DFT results

Q: What does HSE06 give for Ir on Si's site in α-quartz SiO2 (space group P3221) (charge +2, spin 1/2, about C2 symmetry, nucleus: O with 1 Si at 1.74 Å and 1 Ir at 1.77 Å, 1.77 Å from the atom with the most spin, mean of 2 alike)?
A: The PAW-sphere p spin population of the atom is 0.097 electrons.